Task: estimate the PET-OMAD-S (machine-learned potential) result for Ba<sub>3</sub>SrSn<sub>8</sub> (Pmn2<sub>1</sub>).
Answer: shear modulus (VRH average) 13.43 GPa, polycrystalline Young's modulus (Hill) 33.96 GPa, maximum zone-centre phonon frequency ω<sub>max</sub> of the modelled cell 178.2 cm⁻¹, mixing energy relative to BaSn<sub>2</sub> and SrSn<sub>2</sub> in the Pnma structure -3.690 meV per atom, polycrystalline Poisson's ratio ν (Hill average) 0.264 and longitudinal sound velocity v<sub>l</sub> (polycrystalline) 2.662 km s⁻¹

Task: estimate the SevenNet-l3i5+D3(BJ) (machine-learned potential) result for LuBiO<sub>2</sub>I<sub>2</sub> (P4mm).
Answer: shear modulus (VRH average) 19.33 GPa, polycrystalline Young's modulus (Hill) 49.14 GPa, elastic stiffness c11 109.1 GPa, elastic stiffness c12 39.72 GPa, elastic stiffness c13 14.58 GPa and elastic stiffness c33 32.56 GPa

Task: estimate the PET-OMat-S (machine-learned potential) result for SrMoF<sub>6</sub> (P312).
Answer: shear modulus (VRH average) 10.42 GPa, polycrystalline Young's modulus (Hill) 27.66 GPa, elastic stiffness c11 29.23 GPa, elastic stiffness c12 19.54 GPa, elastic stiffness c13 26.55 GPa and elastic stiffness c33 57.11 GPa

Q: What does DFT-PBEsol give for Cu2HgGeSSe3 (Cm)?
A: The shear modulus (VRH average) is 24.90 GPa, the polycrystalline Young's modulus (Hill) is 66.66 GPa, the polycrystalline Poisson's ratio ν (Hill average) is 0.339, the longitudinal sound velocity v<sub>l</sub> (polycrystalline) is 4.010 km s⁻¹, the transverse wave speed c<sub>T</sub> in a polycrystalline solid is 1.980 km s⁻¹ and the Debye temperature from elastic constants is 236.6 K.

Task: estimate the SevenNet-l3i5 (machine-learned potential) result for La<sub>2</sub>AsO<sub>2</sub> (I4/mmm).
Answer: shear modulus (VRH average) 27.66 GPa, polycrystalline Young's modulus (Hill) 70.87 GPa, elastic stiffness c11 105.2 GPa, elastic stiffness c12 58.67 GPa, elastic stiffness c13 18.68 GPa and elastic stiffness c33 93.33 GPa

Task: estimate the DFT-PBEsol result for Cd2AlIn3O8 (R-3m).
Answer: shear modulus (VRH average) 51.77 GPa, polycrystalline Young's modulus (Hill) 138.9 GPa, maximum zone-centre phonon frequency ω<sub>max</sub> of the modelled cell 611.8 cm⁻¹, mixing energy relative to CdAl<sub>2</sub>O<sub>4</sub> and CdIn<sub>2</sub>O<sub>4</sub> in the Fd-3m structure 27.38 meV per atom, polycrystalline Poisson's ratio ν (Hill average) 0.342 and longitudinal sound velocity v<sub>l</sub> (polycrystalline) 5.704 km s⁻¹

Q: What does rVV10 give for ScIn<sub>2</sub>SbTe<sub>6</sub> (Pm)?
A: The shear modulus (VRH average) is 13.28 GPa, the polycrystalline Young's modulus (Hill) is 34.86 GPa, the polycrystalline Poisson's ratio ν (Hill average) is 0.313 and the m<sub>h</sub>* (harmonic average over directions) is 0.264 m0.

Task: estimate the DFT-PBEsol result for GaInS2 (R3m) (remark: doubtful: it relaxed to a cell whose proportions differ from the given one's by over 8%).
Answer: shear modulus (VRH average) 28.48 GPa, polycrystalline Young's modulus (Hill) 73.51 GPa, elastic stiffness c11 102.8 GPa, elastic stiffness c12 44.71 GPa, elastic stiffness c13 35.82 GPa and elastic stiffness c33 90.50 GPa

Task: estimate the MACE-MPA-0 (machine-learned potential) result for Ti<sub>2</sub>AlSb<sub>3</sub> (P-4m2).
Answer: shear modulus (VRH average) 55.81 GPa, polycrystalline Young's modulus (Hill) 138.8 GPa, elastic stiffness c11 163.8 GPa, elastic stiffness c12 84.32 GPa, elastic stiffness c13 46.12 GPa and elastic stiffness c33 142.3 GPa

Task: estimate the PET-OMAD-S (machine-learned potential) result for CdHgSeTe (R3m).
Answer: shear modulus (VRH average) 12.03 GPa, polycrystalline Young's modulus (Hill) 33.14 GPa, elastic stiffness c11 68.02 GPa, elastic stiffness c12 37.51 GPa, elastic stiffness c13 31.10 GPa and elastic stiffness c33 69.74 GPa

Q: What does PET-OMat-S (machine-learned potential) give for CdHgZn<sub>2</sub>S<sub>4</sub> (Amm2)?
A: The shear modulus (VRH average) is 24.21 GPa, the polycrystalline Young's modulus (Hill) is 63.91 GPa, the polycrystalline Poisson's ratio ν (Hill average) is 0.320, the longitudinal sound velocity v<sub>l</sub> (polycrystalline) is 4.225 km s⁻¹, the transverse wave speed c<sub>T</sub> in a polycrystalline solid is 2.174 km s⁻¹ and the Debye temperature from elastic constants is 254.2 K.

Q: What does MACE-MPA-0+D3(BJ) (machine-learned potential) give for CsKSe (F-43m)?
A: The shear modulus (VRH average) is 5.85 GPa, the polycrystalline Young's modulus (Hill) is 15.05 GPa, the elastic stiffness c11 is 24.37 GPa, the elastic stiffness c12 is 5.40 GPa, the elastic stiffness c44 is 4.19 GPa and the polycrystalline Poisson's ratio ν (Hill average) is 0.286.

Task: estimate the MACE-MPA-0 (machine-learned potential) result for Cu<sub>3</sub>Rh<sub>4</sub>Ge<sub>2</sub> (P-3m1).
Answer: shear modulus (VRH average) 60.03 GPa, polycrystalline Young's modulus (Hill) 162.6 GPa, elastic stiffness c11 303.5 GPa, elastic stiffness c12 160.8 GPa, elastic stiffness c13 128.0 GPa and elastic stiffness c33 246.6 GPa

Task: estimate the PET-OMat-S (machine-learned potential) result for ZnCd<sub>2</sub> (Fm-3m).
Answer: shear modulus (VRH average) 7.68 GPa, polycrystalline Young's modulus (Hill) 21.78 GPa, elastic stiffness c11 53.11 GPa, elastic stiffness c12 39.83 GPa, elastic stiffness c44 8.46 GPa and polycrystalline Poisson's ratio ν (Hill average) 0.418

Q: What does PET-MAD-S 1.6 (machine-learned potential) give for CaAg2Se2 (P-3m1)?
A: The shear modulus (VRH average) is 21.11 GPa, the polycrystalline Young's modulus (Hill) is 56.16 GPa, the elastic stiffness c11 is 87.74 GPa, the elastic stiffness c12 is 43.75 GPa, the elastic stiffness c13 is 38.42 GPa and the elastic stiffness c33 is 80.07 GPa.

Q: What does DFT-PBEsol give for Cu2ZnTiS4 (I-42m)?
A: The shear modulus (VRH average) is 19.81 GPa, the polycrystalline Young's modulus (Hill) is 55.30 GPa, the elastic stiffness c11 is 107.9 GPa, the elastic stiffness c12 is 85.49 GPa and the elastic stiffness c13 is 76.57 GPa.

Task: estimate the PET-OMAD-S (machine-learned potential) result for palladium sulfate (C2/c).
Answer: shear modulus (VRH average) 16.52 GPa, polycrystalline Young's modulus (Hill) 40.98 GPa, polycrystalline Poisson's ratio ν (Hill average) 0.240, longitudinal sound velocity v<sub>l</sub> (polycrystalline) 3.546 km s⁻¹, transverse wave speed c<sub>T</sub> in a polycrystalline solid 2.074 km s⁻¹ and Debye temperature from elastic constants 280.2 K

Task: estimate the PET-OMat-S (machine-learned potential) result for Nb<sub>3</sub>VSe<sub>10</sub> (P1).
Answer: shear modulus (VRH average) 24.06 GPa, polycrystalline Young's modulus (Hill) 61.66 GPa, maximum zone-centre phonon frequency ω<sub>max</sub> of the modelled cell 263.4 cm⁻¹, mixing energy relative to Nb<sub>2</sub>Se<sub>5</sub> and V<sub>2</sub>Se<sub>5</sub> in the C2/c structure 14.04 meV per atom, polycrystalline Poisson's ratio ν (Hill average) 0.281 and longitudinal sound velocity v<sub>l</sub> (polycrystalline) 3.758 km s⁻¹

Task: estimate the DFT (LDA) result for ScSeCl (Pmmn).
Answer: shear modulus (VRH average) 18.17 GPa, polycrystalline Young's modulus (Hill) 46.42 GPa and polycrystalline Poisson's ratio ν (Hill average) 0.277

Task: estimate the PET-OMat-S (machine-learned potential) result for MgZr<sub>3</sub>Pt<sub>2</sub>PdAl<sub>2</sub> (Amm2).
Answer: shear modulus (VRH average) 53.26 GPa, polycrystalline Young's modulus (Hill) 140.5 GPa, polycrystalline Poisson's ratio ν (Hill average) 0.319, longitudinal sound velocity v<sub>l</sub> (polycrystalline) 4.841 km s⁻¹, transverse wave speed c<sub>T</sub> in a polycrystalline solid 2.496 km s⁻¹ and Debye temperature from elastic constants 315.7 K

Task: estimate the SevenNet-0 (machine-learned potential) result for La<sub>3</sub>Sb<sub>2</sub>Te (P-3m1).
Answer: shear modulus (VRH average) 22.06 GPa, polycrystalline Young's modulus (Hill) 58.17 GPa, elastic stiffness c11 84.34 GPa, elastic stiffness c12 35.55 GPa, elastic stiffness c13 43.91 GPa and elastic stiffness c33 65.90 GPa

Q: What does PET-MAD-S 1.6 (machine-learned potential) give for MgCd5S2Te4 (P3m1)?
A: The shear modulus (VRH average) is 13.47 GPa, the polycrystalline Young's modulus (Hill) is 36.55 GPa, the elastic stiffness c11 is 61.98 GPa, the elastic stiffness c12 is 33.75 GPa, the elastic stiffness c13 is 29.90 GPa and the elastic stiffness c33 is 72.32 GPa.

Task: estimate the PET-OMat-S (machine-learned potential) result for CsNa<sub>2</sub>SbS<sub>4</sub> (I-42m).
Answer: shear modulus (VRH average) 7.94 GPa, polycrystalline Young's modulus (Hill) 20.92 GPa, elastic stiffness c11 39.48 GPa, elastic stiffness c12 17.02 GPa, elastic stiffness c13 12.25 GPa and elastic stiffness c33 20.61 GPa

Q: What does vdW-DF-cx give for calcium hexafluorosilicate (Fm-3m)?
A: The shear modulus (VRH average) is 25.73 GPa, the polycrystalline Young's modulus (Hill) is 68.09 GPa, the elastic stiffness c11 is 171.5 GPa, the elastic stiffness c12 is 10.53 GPa and the elastic stiffness c44 is 8.95 GPa.